Computed values

CH3O adsorbed on CH2CHCHCH2-precovered Ru(0001) with 2.0 CH2CHCHCH2 per nm², 1.02 nm² of surface per periodic cell / rev-vdW-DF2 / net charge of the adsorbed species by Bader analysis -0.52 e / work-function difference between the surface with and without the adsorbate -0.29 eV / largest harmonic frequency of the adsorbed species 2965 cm-1
a single Bi adatom at a B step (with a triangular microfacet) of Al(111) / RPBE (remark: the same calculation in r2SCAN+rVV10 missed its lab check on barriers) / upper-terrace surface diffusion activation energy, hop mechanism 0.169 eV / hop barrier for an adatom attached at the step's foot, moving along the step 0.495 eV / barrier for adatom descent by rolling over the step edge, from the upper-edge site 0.344 eV / ΔE_ES for the hopping mechanism, E_TS(descent) − E_TS(terrace) -0.005 eV